SCAN+rVV10 run on tetragonal Cu2ZnAlSe4 (I-42m), Pb substituting for Al, 1 out of 4 (remark: doubtful: it includes the strain energy of another functional's geometry) finished: substitution energy E_sub = 1.94 eV
r2SCAN+SOC run on HfWSi2C4 (P3m1), Ga substituting for Si (site 1 of 2), 1 in 8 finished: density of states within about 0.4 eV of the Fermi energy = 0.314 states/eV per atom
PBEsol run on Zr3Nb4N7 (Cm), neutral Zr vacancy (site 1 of 3), 42-atom cell finished: density of states within about 0.4 eV of the Fermi energy = 0.330 states/eV per atom
r2SCAN run on monoclinic Ca2AuGe2 (C2/m) finished: density of states within about 0.2 eV of the Fermi energy = 0.286 states/eV per atom
SCAN+rVV10 run on CsRbH2Br2Cl2 (C2) finished: formation enthalpy = -1.41 eV/atom
r2SCAN run on In2TaNbN4 (P-6m2), C substituting for N (next to 3 In and 3 Nb), 25% C finished: density of states within about 0.4 eV of the Fermi energy = 0.353 states/eV per atom
r2SCAN run on silver nickelate, (001) surface slab, thickness ≈ 7 Å, indices referred to the ordered cell finished: E_vac − E_VBM = 5.25 eV
PBEsol run on hexagonal Nb2NiAl3 (P6_3/mmc), (10-10) facet, thickness t = 13.3 Å finished: E_vac − EF = 4.14 eV
PET-MAD-S 1.6 (machine-learned potential) run on ZrPtIn5 (P4/mmm), Al substituting for In (11-fold site), 1 in 20 finished: substitution energy E_sub = -0.20 eV
HSE06 run on hexagonal YIr3B2 (P6/mmm) finished: density of states within about 0.4 eV of the Fermi energy = 0.246 states/eV per atom, Hill-averaged shear modulus GH = 140.1 GPa, VRH Young's modulus = 358.5 GPa, c11 = 494.1 GPa, c12 = 129.2 GPa, c13 = 216.4 GPa
TM run on ZrPtPd4 (F-43m) finished: formation enthalpy = -0.40 eV/atom
r2SCAN+D4 run on tetragonal Cs2CuAuI6 (I4/mmm), neutral I-site vacancy (6-fold site), supercell size: 30 atoms, reference: pure elements (remark: doubtful: it includes the strain energy of another functional's geometry) finished: E_form = 1.10 eV
PET-OMat-S (machine-learned potential) run on CsTl2NbTe2Se2 (Fmm2) finished: formation enthalpy = -0.67 eV/atom
HSE06 run on HgZn4S3Se2 (Imm2), (010) surface, 7.9 Å film finished: computed electronic band gap = 2.47 eV
HSE06 run on monoclinic RuPS (P2_1/c), Se substituting for S, 1 out of 12 finished: cell parameter a = 5.711 Å, cell length b = 5.758 Å, lattice constant c = 5.784 Å, mean dopant-site bond length (CN = 4) = 2.352 Å, change in cell volume per atom = 0.772 %
r2SCAN+D4 run on rhombohedral GaAlAsSb (R3m), (11-20) facet, thickness t = 8.4 Å finished: computed electronic band gap = 1.10 eV